The reaction BH3(g) → BH2* + H* (dissociative adsorption) at two neighbouring atoms of a step's edge (bare Si and bare Si) on otherwise H-terminated Si(001)-(2×1) with nonrebonded SB steps (4.73 nm² surface cell) was studied in HSE06-D3(BJ)//r2SCAN+rVV10 (remark: not checked against measurements), where its E_ads of the unreacted molecule (negative = bound) equals -1.15 eV and its reaction energy relative to the separated reactants equals -2.11 eV. The reaction AsH3 → AsH2* + H* (opening one of the surface's Si-O bonds) on dried a-SiO₂ with strained, exposed Si sites and 1.4 free OH/nm² (1.45 nm² supercell) was studied in ωB97M-V//r2SCAN+rVV10 (remark: r2SCAN+rVV10 missed its lab check on barriers; one patch of a glass that a learned potential made; the slab has a lower form), where its activation barrier from the adsorbed state equals 1.33 eV and its TS energy relative to separated reactants equals 0.97 eV. Within B2GP-PLYP-D3(BJ)//ωB97X-D3(BJ), gas-phase RhI(CO)₃ fragmentation yielding RhI(CO)₂ and CO (remark: not checked against measurements) is found to have a bond strength (BDE, 0 K) of 1.53 eV. Within r2SCAN-D4//PBE0-D3(BJ), the gas-phase reaction MoCl5(NMe3) → MoCl5 + NMe3 (remark: this method missed its lab check) is found to have a bond dissociation enthalpy at 298 K of 80.3 kJ/mol. Ti on Hf's site next to a vacancy of O in monoclinic HfO2 in P21/c (charge +1, spin 1/2, on the O site with 3 Hf at a mean 2.08 Å, about C1 symmetry, nucleus: Hf with 6 O at 2.00 to 2.21 Å, 3.56 Å from the atom with the most spin) was studied in r2SCAN on HSE06 geometries (remark: hardly checked against measurements for such a metal; the isotropic part lacks core polarization), where its Hf-177 isotropic HFCC equals -5.89 MHz and its b(¹⁷⁷Hf) in A∥ = a + 2b equals 1.26 MHz. A surface Mo atom (bonded to O and 10 Mo, and to O and C of the adsorbate; 1.1 Å below the adsorbate-free surface's top heavy atom) beside reacted tricarbonyl(2,3-dimethylbutadiene)ruthenium (split into C8H10O2Ru (on Mo and O) and CO (on Mo)) on Mo(110), with half a layer of O in threefold hollows (2×1) (coverage 0.89 per nm²) was studied in r2SCAN on r2SCAN+rVV10 geometries (remark: other products may be lower), where its Q_Bader of Mo (ground state) equals 0.60 e and its Bader charge of Mo with the core hole (hole charge included) equals 0.15 e. Within HSE06 on r2SCAN geometries, an O atom (bonded to 1 Ga and 2 Zn; 3.98 Å from the defect) at an O vacancy holding one H (charge -1; as H on metal; the missing O was bonded to 1 In and 3 Zn; nearest metals Zn at 1.6 Å, Zn at 1.8 Å, In at 2.0 Å, Zn at 2.1 Å and Zn at 3.5 Å) in amorphous mixed oxide of indium, gallium and zinc in the atomic proportions 1:1:4 (remark: such values missed their lab check; a learned potential made the glass; it may ionize in a larger cell; metals trap two of the electrons, and in HSE06 such forms are almost never as stable as charge +1) is found to have a C_Q (e²qQ/h) of ¹⁷O of 5.54 MHz. The reaction O-H* + MoO2Cl2 → O-MoO2Cl* + HCl on native cobalt oxide, modelled as wurtzite CoO(0001) with 5.7 bridging OH/nm² (1.40 nm² supercell) was studied in optB88-vdW//r2SCAN+rVV10 (remark: not checked against measurements; this method nearly closes the oxide's gap), where its reaction energy including product desorption, relative to the separated reactants, with the surface annealed equals -1.44 eV. a free-standing fluorite-type CeO₂ (Fm-3m) nanosheet with (100) faces and 6 cation layers (H₂O coverage of 3 per 29 Å² on each side) was studied in r2SCAN on r2SCAN+rVV10 geometries (remark: not checked against measurements), where its energy relative to the bulk cubic (fluorite, Fm-3m) phase and free H2O at 0 K equals -97.8 meV per cation. Within rev-vdW-DF2, ring-opening reaction of cyclo[CCCH₂CH₂CH(O)CH]* to adsorbed CCH₂CH₂CH(O)CHC over W(110) (remark: not checked against measurements) is found to have a Δ_rE for separately adsorbed species of -0.34 eV. Within LC-ωPBE-D3(BJ)/SMD//B3LYP-D4, the aqueous cleavage of the Si-N bond of Si(NH2)F2-N(SiH3)2 (a cluster model of silicon nitride) by F⁻ (3 further explicit waters, etchant at 1 mol/L, associative path) (remark: this method missed its lab check) is found to have a Gibbs free energy of TS4 (Si–N cleavage and H transfer) relative to the separated reactants at 25 °C of 34.3 kJ/mol and a Gibbs free energy change from the separated reactants to the product complex at 25 °C of -21.3 kJ/mol. Within LAK on r2SCAN geometries, an O atom (bonded to 3 In and 1 Ga; 3.01 Å from the defect) at an O vacancy holding two H (charge +2; as one H on metal and a hydroxyl; the missing O was bonded to 1 In, 1 Ga and 2 Zn; nearest metals Ga at 1.8 Å, In at 2.1 Å, Zn at 2.4 Å, Zn at 2.5 Å and In at 3.5 Å) in amorphous InGaZnO4 (cooled at 270 K/ps) (remark: such values missed their lab check; a learned potential made the glass) is found to have a C_Q (e²qQ/h) of ¹⁷O of 2.77 MHz.